Computed values

[ωB97X-D3(BJ)] product complex of the gas-phase I/acac exchange between Cu(acac)2 and SiH2I2, giving Cu(acac)I + SiH2IOC(CH3)(CHC(CH3)(O)), doublet; acac: acetylacetonate: Cu-O bond length (bond that breaks during the reaction) = 3.44 Å, Mayer bond order (MBO) of the Cu–O bond cleaved during the reaction = 0.00, Si-I bond length (bond that breaks during the reaction) = 3.77 Å, Mayer bond order (MBO) of the Si–I bond cleaved during the reaction = 0.06, d(Cu–I) for the bond formed by the reaction = 2.52 Å, Cu-I MBO (bond formed on reaction) = 0.83
[ωB97X-D3(BJ)] gas-phase protolysis Cu(dmap)2 + CH3OH → Cu(CH3O)(dmap) + Hdmap, Hdmap: 1-dimethylamino-2-propanol, dmap: 1-dimethylamino-2-propoxide: length of the reacting Cu–O bond in the first reactant = 1.88 Å, BO_Mayer(Cu–O) of the reacting bond in reactant 1 = 1.17, Hirshfeld charge of Cu in the first reactant = 0.57 e, length of the reacting H–O bond in the second reactant = 0.96 Å, Mayer bond order of the reacting H-O bond in the second reactant = 0.98